Simulation summary

When Ar solute at the Σ17 (530)[001] symmetrical tilt GB in bcc Mo (substitutional at the most compressed Mo site, one solute per 0.87 nm²) is calculated with r2SCAN (remark: this method missed its lab check), the solute binding energy relative to a substitutional site in bulk Mo, negative if bound is -1.25 eV.